DFT results

tantalum tungsten nitride (Ta5WN3) (Cm)
functional: MACE-MPA-0 (machine-learned potential)
remark: without LO-TO splitting
highest phonon wavenumber at q = 0 (without LO–TO splitting): 543 cm^-1

InAlBi2 intermetallic (F-43m)
functional: DFT-PBEsol
ΔE_f: 0.09 eV atom⁻¹